Calculated properties

ferroelectric orthorhombic hafnium dioxide, Mg–N defect pair (Mg(Hf)–N(O)), charge +2, spin 1/2, on the O site with 3 Hf at a mean 2.10 Å, about C1 symmetry, nucleus: Hf with 7 O at 2.08 to 2.28 Å, 3.02 Å from the atom with the most spin by PBEsol on HSE06 geometries (remark: the electron may be partly the host's own) → integrated spin magnetization in the atom's Voronoi volume 0.013 electrons
4H-carborundum, Be–Ti defect pair (Be(Si)–Ti(Si)), 4H polytype, charge -1, spin 1/2, on the hexagonal site of Si and the quasi-cubic site of Si, about C1 symmetry, nucleus: Ti with 4 C at 1.95 to 2.06 Å, part of the defect, 4.42 Å from the atom with the most spin by HSE06 hybrid DFT → integrated spin magnetization in the atom's Voronoi volume 0.014 electrons, l = 1 component of the spin population in the atom's PAW sphere 0.001 electrons, atomic d spin population ρd (PAW sphere) 0.013 electrons
A-lanthanum(III) oxide, F–Zr defect pair (F(O)–Zr(La)), charge +1, spin 1/2, on the O site with 6 La at a mean 2.73 Å, about C1 symmetry, nucleus: La with 6 O at 2.32 to 2.66 Å and 1 F at 2.76 Å, 4.08 Å from the atom with the most spin by DD-PBE0 on HSE06 geometries → integrated spin magnetization in the atom's Voronoi volume 0.006 electrons
Si (elemental silicon), Te–vacancy defect pair (Te(Si)–V(Si)), charge 0, spin 1, about C3v symmetry, nucleus: Si with 3 Si at 2.35 to 2.37 Å, with the most spin, mean of 3 alike by r²SCAN on HSE06 geometries (remark: the ground state is unsure) → integrated spin magnetization in the atom's Voronoi volume 0.359 electrons
ordered Hf₀.₅Zr₀.₅O₂ (No. 7), Ta–H defect pair (Ta(Hf)–Hᵢ), polar orthorhombic phase, Hf and Zr in alternate (001) planes, charge -1, spin 1/2, about C1 symmetry, nucleus: Ta with 1 H at 1.82 Å and 7 O at 2.01 to 2.75 Å, part of the defect and with the most spin by HSE06 hybrid DFT → integrated spin magnetization in the atom's Voronoi volume 0.667 electrons, atomic s spin population ρs (PAW sphere) 0.111 electrons, atomic d spin population ρd (PAW sphere) 0.668 electrons, f-electron spin density integrated over the atomic PAW sphere 0.001 electrons
rutile stannic oxide, Cr replacing Sn, charge 0, spin 1, about D2h symmetry, nucleus: Cr with 6 O at 1.93 to 1.96 Å, part of the defect and with the most spin by r²SCAN on HSE06 geometries → integrated spin magnetization in the atom's Voronoi volume 2.037 electrons
GaN (gallium(III) nitride), Mn–H defect pair (Mn(Ga)–Hᵢ), charge +1, spin 2, about Cs symmetry, nucleus: Mn with 4 N at 1.89 to 2.43 Å, 1 H at 1.94 Å and 2 Ga at 2.72 Å, part of the defect and with the most spin by PBEsol on HSE06 geometries → integrated spin magnetization in the atom's Voronoi volume 3.388 electrons